Computed values

A neutral F monovacancy (3-fold site) in orthorhombic bismuth trifluoride (BiF3) (Pnma, orthorhombic) (cell size N_atoms = 32) was studied in DFT-PBEsol (remark: doubtful), where its cell spin magnetic moment equals 0.111 μ_B and its maximum local spin moment equals 0.008 μ_B.
A Cd dopant on a Ga site (site 2 of 2) in monoclinic gallium(III) selenide (1 in every 20 substituted) was studied in DFT (r2SCAN), where its cell spin magnetic moment equals 0.917 μ_B and its maximum local spin moment equals 0.255 μ_B.
Ni substituting for Mg in wolframite-type MgWO4 (P2/c) (1 in 8) was studied in DFT-PBEsol, where its cell spin magnetic moment equals 2 μ_B and its maximum local spin moment equals 1.535 μ_B.
A neutral Sr interstitial in Ba2SrV2O8 (R-3m) (26-atom cell) was studied in TPSS, where its cell spin magnetic moment equals 2 μ_B and its maximum local spin moment equals 0.826 μ_B.
Within r2SCAN+rVV10, a Ru dopant on an In site (site 2 of 6) in rhombohedral Al2In6P7Sb (R3m, rhombohedral) (1 in every 18 substituted) (remark: doubtful: the moment doesn't fit the electron count, so bands are partly filled on this k-mesh) is found to have a cell spin magnetic moment of 1.25 μ_B and a maximum local spin moment of 0.571 μ_B.
Cu substituting for Mg in Mg2HgZnSe4 (I-42m) (1 in 8) was studied in WC (remark: doubtful), where its cell spin magnetic moment equals 0.494 μ_B and its maximum local spin moment equals 0.147 μ_B.
A Bi dopant on a Cu site in cuprite cuprous oxide (1 in every 16 substituted) was studied in r2SCAN+D3(BJ)-ATM (remark: doubtful: the moment doesn't fit the electron count, so bands are partly filled on this k-mesh), where its cell spin magnetic moment equals 1.852 μ_B and its maximum local spin moment equals 0.217 μ_B.
Within r2SCAN+rVV10, neutral Ni on the Co site in rhombohedral NiCo3O8 (R-3m, rhombohedral) (cell size N_atoms = 24) is found to have a cell spin magnetic moment of 5 μ_B.